1. molybdenum film growth reaction Mo(CH2CHCHCH2)3(g) + 5 NH3(g) → Mo(s) + 5 HCN(g) + 7 CH4(g): ωB97M-V with measured sublimation enthalpies (remark: this method missed its lab check) reaction enthalpy ΔH at T = 298 K -0.10 eV